DFT results

Within r2SCAN+rVV10, a free-standing (0001) film of 8 cation layers cut from α (corundum, R-3c) Al2O3 (indexed on a 4.8 × 4.8 × 13.0 Å cell, with 1 × (O replaced by 2 Cl) on each face per 20 Å² cell) (remark: not checked against measurements) is found to have a tensile surface stress along the 4.75 Å in-plane lattice vector (compression negative) of -5.57 N/m, a tension-positive surface stress at right angles to the cell's 4.75 Å side of -6.02 N/m and an absolute shear surface stress along the 4.75 Å lattice vector of 1.25 N/m.

an unsupported ultrathin film of rutile-phase SnO2 (P42/mnm) consisting of 6 cation planes parallel to (101) (1 O removed per 27 Å² of each surface, with 2 Cl added in place of each) was studied in r2SCAN+rVV10 (remark: not checked against measurements), where its tensile surface stress along the 4.75 Å in-plane lattice vector (compression negative) equals -1.28 N/m, its tension-positive surface stress at right angles to the cell's 4.75 Å side equals -0.24 N/m and its absolute shear surface stress along the 4.75 Å lattice vector equals 0.00 N/m.